First-principles data

Compound & Symmetry & Method & Remark & Result \\
\hline
trigonal TmPtOS$_{2}$Cl & P-3m1, no. 164 & vdW-DF-cx & 4f moments left out & magnetic moment 0.00 μB per atom \\
BaBiCuS3 & Cmcm & DFT (r2SCAN) & - & formation energy -1.09 eV per atom \\
rhombohedral TlLuTe$_{2}$ & R-3m, no. 166 & hybrid DFT (HSE06) & - & calculated least direct gap 2.07 eV \\
Li2Ga2Al & R-3m & DFT (r2SCAN) & - & magnetic moment 0.00 μB per atom \\